Calculated properties

* a 2-atom Mg cluster on Ru(0001), lowest flat-lying form: r²SCAN+rVV10 r_min(Mg-Mg) within the cluster 3.35 Å, shortest distance to a surface Ru atom 2.65 Å, cluster charge by Bader (QTAIM) partitioning 2.39 e, sum of the Hirshfeld spin moments of the cluster atoms 0.0 Bohr magnetons, E_adh (vs. isolated cluster at its as-adsorbed geometry, positive if bound) 5.16 eV
* a 6-atom Mg cluster on bare ZrN(100), lowest flat-lying form: r²SCAN+rVV10 r_min(Mg-Mg) within the cluster 3.15 Å, shortest distance to a surface N atom 2.22 Å, sum of the Hirshfeld spin moments of the cluster atoms 0.0 Bohr magnetons, E_adh (vs. isolated cluster at its as-adsorbed geometry, positive if bound) 9.63 eV